We ran RPBE//rev-vdW-DF2 on the reaction SiHCl3* → SiCl3* + H* on Si-terminated tetragonal MoSi2(112) precovered with 14.5 F per nm² (1.24 nm² cell) (remark: the layer has a lower arrangement that the search missed; the surface itself rearranges; the layer rearranges into a higher form than its reference, and a lower one may exist; may include a further rebuilding of the surface) and found that its transition-state level on the energy profile, with the gas-phase reactant as zero is 2.61 eV and its E_TS(covered) − E_TS(clean), both relative to the gas phase is 1.71 eV.

We ran RPBE on r²SCAN geometries on Fe substituting for Al in Al2Au [Fm-3m, no. 225] (remark: not checked against measurements) and found that its dissolution energy of Fe with elemental bulk Fe and Al as reference states is 1.48 eV.

We ran transition-state theory on PBE0-D3(BJ) on r²SCAN+rVV10 geometries on one H2O molecule in LaAlO3 (amorphous) (remark: not checked against measurements; a learned potential made the glass; may hold only below about 10^-5 Pa; for the intact gas, which may also react with the glass; may be too low, as a cell with no path isn't counted; uncertain by an order of magnitude or more; a real film may be far more permeable; in some cells the gas reacts beyond the saddle, or one of the path's saddles is unconfirmed, so the barrier may be too low, or a lower path may be missing) and found that its log10 of the permeability in mol/(m s Pa) at 25 °C, dilute gas, median from one cell is -43.7.

We ran PBEsol on HSE06 geometries on the F–Ti complex (F_{O}–Ti_{Zr}) in monoclinic ZrO2 [P2_1/c, no. 14] (charge -1, spin 1, on the O site with 3 Zr at a mean 2.09 Å, about C1 symmetry, nucleus: O with 3 Zr at 2.12 to 2.20 Å and 1 Ti at 2.29 Å, 2.29 Å from the atom with the most spin) (remark: the sign means little, as η is near 1) and found that its C_Q(¹⁷O) is -1.00 MHz.

We ran r²SCAN with half a core hole on an O atom (neighbours Ga at 1.89 Å (which has 4 O), In at 2.22 Å (6 O), Zn at 2.25 Å (5 O), In at 2.46 Å (6 O), In at 2.54 Å (4 O); 3.01 Å from the defect) at an O vacancy (charge 0; the missing O was bonded to 1 In, 1 Ga and 1 Zn; nearest metals In at 1.8 Å, Ga at 2.5 Å, Zn at 2.6 Å, Zn at 2.7 Å and In at 3.3 Å) in a-InGaZnO (In:Ga:Zn = 3:2:1) (broadening = 1 eV, energy calibrated to expt. ZnO peak) (remark: not checked against measurements; a learned potential made the glass; it may ionize in a larger cell) and found that its O K-edge absorption intensity at the top of peak 1 of 3 (as a cross section) is 0.90 Mb, its peak absorption cross section at the oxygen K edge (2nd peak out of 3) is 1.03 Mb and its O K-edge XANES intensity at the top of peak 3 of 3 (as a cross section) is 0.73 Mb.

When the second transition state in the aqueous cleavage of the Si-O bond of Si(OH)2-O in the ring Si(OH)2O(SiH2O)3 (a cluster model of SiO2) by HF with HCl (3 further explicit waters, etchant at 1 mol/L, its parts already together, associative path; at this point: H transfer) is calculated with ωB97M-V/SMD//B3LYP-D4, the Wiberg bond order between the central Si and the leaving O is 0.42, the q_IAO(central Si) is 1.94 e and the intrinsic atomic orbital (IAO) charge of the departing oxygen is -0.90 e.

When Hf interstitial in a-HfO2 (charge q = +4, average of all cells) is calculated with r²SCAN (remark: not checked against measurements; a learned potential made the glass; a lower path may be missing; the glass settles at the lowest site, which raises the barrier), the effective migration barrier over 10 Å, measured from the lowest site is 5.14 eV.

When the Al–Al complex (Al_{Si}–Al_{Si}) in zircon-type HfSiO4 (charge -1, spin 1/2, about Cs symmetry, nucleus: Hf with 8 O at 2.09 to 2.33 Å, 2.33 Å from the atom with the most spin) is calculated with r²SCAN on HSE06 geometries (remark: this charge is never the stable one), the net unpaired spin inside the atomic Voronoi polyhedron is -0.009 electrons.

When CoCp2 adsorbed on bare Mo(110) (molecular adsorption, coverage 0.89 nm⁻²) is calculated with r²SCAN+rVV10 (remark: partly dissociated, with a bond stretched by over 18%), the sum of the net atomic Bader charges over the adsorbate is -2.07 e and the change in surface work function due to the adsorbate is -1.06 eV.

We ran ωB97M-V/SMD//B3LYP-D4 on the first intermediate in the aqueous cleavage of the Si-N bond of Si(NH2)(OH)2-N(SiH3)2 (a cluster model of silicon nitride) by two HF (3 further explicit waters, etchant at 1 mol/L, its parts already together, associative path; at this point: adduct) and found that its Wiberg bond order between the central Si and the leaving N is 0.71, its q_IAO(central Si) is 1.85 e, its intrinsic atomic orbital (IAO) charge of the departing nitrogen is -1.34 e and its Wiberg bond index of the newly formed Si–F bond is 0.49.

When an ordered monolayer of the thiol C10H5F17S (R-SH → RS* + H*, R = 1H,1H,2H,2H-perfluorodecyl, H* on a surface anion) on uncoated rutile-phase GeO2(110) (molecular coverage 2.24 nm⁻², 2 per periodic cell) is calculated with r²SCAN+rVV10 on rev-vdW-DF2 geometries (remark: this kind of calculation missed its lab check; sensitive to the slab's thickness; such changes were mostly too negative), the work function change upon coating (vacuum level shift, no band bending) is -0.80 eV.

When wurtzite AlN with Mg on 12.5% of the cation sites and Zr on 12.5% of the cation sites, with the dopants filling whole columns along c (stress-free, Al36Mg6Zr6N48 cell, uniform polarization reversal through the layered hexagonal structure) is calculated with DFT-LDA (remark: the same calculation in r2SCAN+rVV10 missed its lab check; real films switch at far lower fields), the theoretical intrinsic coercivity from the steepest slope of the polarization-reversal path, forward is 18.2 MV/cm and the intrinsic coercive field for backward switching, from the steepest slope of the energy path is 17.5 MV/cm.

When a zero-bias junction of FE Hf0.5Zr0.5O2(001) (Pca2_1) with Ta-terminated TaN(111) on both sides (8 cation planes thick, ordered alloy, rock-salt TaN strained to fit the film, abrupt single-domain model, polarization counted from cubic fluorite, with 1 O added for each outermost cation at its top interface, polarized away from the top interface, planes counted from the interface that the polarization points away from) is calculated with r²SCAN+rVV10 (remark: not checked against measurements), the Bader charge averaged over the cations in cation plane 1 is 2.63 e, the Bader charge averaged over the cations in cation plane 2 is 2.67 e, the Bader charge averaged over the cations in cation plane 3 is 2.67 e, the Bader charge averaged over the cations in cation plane 4 is 2.67 e, the Bader charge averaged over the cations in cation plane 5 is 2.67 e and the Bader charge averaged over the cations in cation plane 6 is 2.67 e.

We ran PBE0-D3(BJ) on the gas-phase reaction MoCl4(NCMe)2 + H2 → MoHCl3(NCMe)2 + HCl (NCMe: acetonitrile) (remark: not checked against measurements) and found that its reaction entropy ΔS_r (298 K, 1 bar) is 42 J/(mol K).

We ran r²SCAN + T-matrix and Boltzmann transport on O substituting for Te in ZnTe (charge state 0, optimized geometry with off-center O, 1E20 defects/cc) (remark: this method missed its lab check) and found that its thermal conductivity (lattice part, 200 K) is 10.4 W m-1 K-1, its thermal conductivity (lattice part, 400 K) is 6.56 W m-1 K-1 and its thermal conductivity (lattice part, 600 K) is 4.75 W m-1 K-1.

We ran r²SCAN with half a core hole on the mean spectrum of 8 random O atoms in amorphous In-Ga-Zn oxide (In:Ga:Zn = 2:1:3) (defect-free, quenched sample 2, 1 eV broadening, energy scale calibrated to ZnO's measured peak) (remark: not checked against measurements; a learned potential made the glass) and found that its O K-edge absorption intensity at the top of peak 1 of 2 (as a cross section) is 1.00 Mb and its peak absorption cross section at the oxygen K edge (2nd peak out of 2) is 0.99 Mb.

When the reaction of the SiGe model cluster Si(OH)3-GeH3 with HF2⁻ and NH4⁺ in water that breaks the Si–Ge bond (explicit solvation by 3 extra waters, 1 molar etchant in preassociated form, associative channel) is calculated with PBE0-D3(BJ)/SMD//B3LYP-D4 (remark: this method missed its lab check; the change with temperature is unreliable; ωB97M-V's barriers for Ge and SiGe are far above those from measured etch rates), the log10 k (Eyring, per bond, k in s⁻¹, 80 °C, 1 M preassociated etchant) is 4.6.

When the gas-phase reaction Pt(CH3)2(CO)2 + HI → Pt(CH3)I(CO)2 + CH4 is calculated with PBE0-D3(BJ)//ωB97X-D3(BJ) (remark: the same calculation in ωB97M-V missed its lab check on activation energies), the singlet TS enthalpy relative to isolated reactants (T = 298 K) is 45.2 kJ/mol.

When the C–Ga complex (C_{O}–Ga_{Al}) in sapphire (Al2O3) (charge +3, C1 symmetry, local vibrational mode: the 2nd highest of 2, an asymmetric O-C-O stretch) is calculated with HSE06 at r²SCAN's lattice (remark: its lab check passed, but had no case like this), the harmonic wavenumber is 1025 cm-1.

We ran r²SCAN with HSE06 band edges on Zn on In's site in InAl3P4 [P-43m] (an ordered alloy, with the pure elements as reservoirs) (remark: not checked against measurements) and found that its defect formation enthalpy with the Fermi energy at midgap is 0.30 eV and its stable charge state q at midgap E_F is -1 e.

We ran r²SCAN+rVV10 on Ag on Bi's site in rhombohedral Bi2Te3 [R-3m] and found that its Bader charge of the Ag atom in charge state -1 is 0.23 e and its Bader charge of the Ag atom in charge state -2 is 0.14 e.

We ran DD-r²SCAN on Ru on Cd's site in zinc-blende CdTe [F-43m] (net spin 0 μB at charge +2 and 1 μB at charge +1) and found that its ΔQ (+2/+1) is 5.31 amu^½ Å and its largest shift in atomic position between the relaxed +2 and +1 charge states is 0.19 Å.

We ran PBEsol on r²SCAN geometries on an O vacancy (4.1 Å into the monoclinic HfO2(010) from the electrode's outer plane; nearest its centre are O at 0.2 Å, Hf at 2.0 Å and Hf at 2.0 Å) in a stack of TiN(001)/monoclinic HfO2(010)/TiN(001) capacitor with excess oxygen (7.5 atoms/nm²) (remark: atoms' shifts narrowly missed their lab check; one small model of the interface; includes a wider rearrangement of the stack; atoms move off their sites; the defect has rebonded away from its first site; a lower structure may be missing) and found that its defect-induced initial-state O 1s core-level shift for one atom 2.6 Å from the defect center is 0.08 eV, its defect-induced initial-state O 1s core-level shift for one atom 2.8 Å from the defect center is -0.05 eV, its defect-induced initial-state O 1s core-level shift for one atom 2.9 Å from the defect center is -0.04 eV, its defect-induced O 1s core-level binding energy shift (initial-state approximation, single atom at 3.0 Å from the defect centre, lower-valued of 2 groups there) is -0.05 eV, its defect-induced O 1s core-level binding energy shift (initial-state approximation, single atom at 3.0 Å from the defect centre, higher-valued of 2 groups there) is 0.15 eV and its defect-induced initial-state O 1s core-level shift for one atom 3.3 Å from the defect center is -0.02 eV.

When fluorine substituting for oxygen in amorphous gallium zinc oxide with Ga:Zn = 1:2 (averaged over sites) is calculated with r²SCAN (remark: a learned potential made the glass; not checked against measurements; a lower hop is often missed; one hop doesn't show how mobile it is; the sites that gave a value needn't be typical), the lowest E_m for one F hop, q = +1 is 1.66 eV.